Simulation summary

| Crystal | Method | Remark | Result |
|---|---|---|---|
| gas-phase reaction Ga(NH2) → Ga + NH2 | PBE0-D3(BJ) | not checked against measurements | bond dissociation enthalpy at 298 K 350.0 kJ/mol; ΔS_rxn at 298 K and 1 bar 112 J/(mol K) |
| gas-phase reaction AlBr3(NH2Me) → AlBr3 + MeNH2 | ωB97M(2)//PBE0-D3(BJ) | this method missed its lab check | bond dissociation enthalpy at 298 K 170.6 kJ/mol |
| the gas-phase reaction CoI → Co + I | ωB97M-V//PBE0-D3(BJ) | spin-orbit coupling is treated only roughly | bond dissociation enthalpy at 298 K 231.9 kJ/mol; reaction free energy at 298 K and 1 bar 203 kJ/mol; reaction free energy at 500 K and 1 bar 183 kJ/mol; reaction free energy at 700 K and 1 bar 162 kJ/mol |
| gas-phase reaction CHBr3 → CBr3 + H | PBE0-D3(BJ) | - | bond dissociation enthalpy at 298 K 373.1 kJ/mol; ΔS_rxn at 298 K and 1 bar 121 J/(mol K) |
| gas-phase reaction NiI2 → NiI + I | ωB97M-V//PBE0-D3(BJ) | spin-orbit coupling is treated only roughly | bond dissociation enthalpy at 298 K 210.0 kJ/mol; reaction free energy at 298 K and 1 bar 173 kJ/mol; reaction free energy at 500 K and 1 bar 147 kJ/mol; reaction free energy at 700 K and 1 bar 120 kJ/mol |
| gas-phase reaction Os(CO)4 → Os(CO)3 + CO | PBE0-D3(BJ) | this method missed its lab check | bond dissociation enthalpy at 298 K 206.5 kJ/mol; ΔS_rxn at 298 K and 1 bar 163 J/(mol K) |
| gas-phase reaction IrI4 → IrI3 + I | ωB97M-V//PBE0-D3(BJ) | not checked against measurements; unsure, as CCSD(T) disagrees; a ground state's spin is unsure | bond dissociation enthalpy at 298 K 136.0 kJ/mol; reaction free energy at 298 K and 1 bar 97 kJ/mol; reaction free energy at 500 K and 1 bar 69 kJ/mol; reaction free energy at 700 K and 1 bar 40 kJ/mol |
| gas-phase reaction BMe2(NiPr2) → BMe2 + NiPr2 | CCSD(T)//PBE0-D3(BJ) | not checked against measurements | bond dissociation enthalpy at 298 K 501.9 kJ/mol |
| gas-phase reaction VO(NMe2)3 → VO(NMe2)2 + NMe2 | ωB97M-V//PBE0-D3(BJ) | not checked against measurements; unsure, as CCSD(T) disagrees | bond dissociation enthalpy at 298 K 259.4 kJ/mol; reaction free energy at 298 K and 1 bar 201 kJ/mol; reaction free energy at 500 K and 1 bar 161 kJ/mol; reaction free energy at 700 K and 1 bar 121 kJ/mol |
| the gas-phase reaction SbMe2 → SbMe + Me | ωB97M-V//PBE0-D3(BJ) | - | bond dissociation enthalpy at 298 K 225.6 kJ/mol; reaction free energy at 298 K and 1 bar 185 kJ/mol; reaction free energy at 500 K and 1 bar 156 kJ/mol; reaction free energy at 700 K and 1 bar 128 kJ/mol |
| gas-phase reaction ZnH(CF3) → ZnH + CF3 | PBE0-D3(BJ) | the same calculation in ωB97M-V missed its lab check | bond dissociation enthalpy at 298 K 287.3 kJ/mol; ΔS_rxn at 298 K and 1 bar 155 J/(mol K) |
| gas-phase reaction Hf(iBu)4 → Hf(iBu)3 + iBu | r²SCAN-D4//PBE0-D3(BJ) | not checked against measurements | bond dissociation enthalpy at 298 K 304.3 kJ/mol |